Computed values

With rev-vdW-DF2, we obtain for AlI3 adsorbed on the Al-terminated NiAl(100) surface (remark: some starts fell apart, so it may be short-lived) a vibrational zero-point energy change accompanying adsorption of -0.01 eV, a Bader net charge Q_ads of -1.61 e, an adsorption-induced work function shift Δφ for a surface area of 1.0 nm² per adsorbate of -0.01 eV and an ω_max of the adsorbate (harmonic) of 262 1/cm.